Simulation summary

Compound & Symmetry & Case & Method & Density of states within about 0.4 eV of the Fermi level [states/eV per atom] & Spin polarisation near the Fermi level [%] & Net spin moment of the cell [μB] & Largest spin moment on one atom [μB] \\
\hline
SnCoFe₂ & #216 & neutral Co-on-Sn antisite defect, 32 atoms per supercell & r2SCAN & 0.669 & -51.19 & 55.53 & 3.066 \\